FeSe (ferrous selenide), As dopant on a Se site (As_Se) in a sheet, 25% As by DFT-PBE (remark: doubtful) → electronic density of states near the Fermi level (within about 0.4 eV) 0.875 states/eV per atom, net spin magnetization integrated over the cell 1.612 μ_B, maximum site-projected spin moment 0.467 μ_B